Calculated properties

The reaction MoCl5 → MoCl4* + Cl* at a full inhibitor layer of aniline (bound by aniline → C6H6N* + ½ H2; 4.0 per nm²), less one molecule per cell, on Ru(0001), with a quarter layer of O in hcp hollows (2×2) (1.76 nm² cell, gas at 10 Pa) was studied in transition-state theory on r2SCAN+rVV10 (remark: not checked against measurements; with estimated vibrations), where its Arrhenius activation energy for reaction from the adsorbed state (400 °C) equals 0.97 eV, its log10 of the forward prefactor in s⁻¹ at 400 °C, with the adsorbed state as the initial state equals 13.2, its log10 k_fwd (k_fwd in s⁻¹, adsorbed reactant) at 400 °C equals 6.0, its log10 of the backward rate constant (s⁻¹) at 400 °C equals 12.2 and its log10 of the one-way (forward) rate per site in s⁻¹ at 400 °C, with no reverse reaction equals 4.1.